Simulation summary

Compound & Symmetry & Case & Method & Density of states within about 0.2 eV of the Fermi energy [states/eV per atom] \\
\hline
ZrPd₂Al₅ & I4/mmm, tetragonal & (100) surface plane, d_slab = 4.1 Å & BEEF-vdW & 0.671 \\
W₄Mo₃ & C2/m, monoclinic & (110) surface plane, d_slab = 8.6 Å & DFT (r2SCAN) & 0.814 \\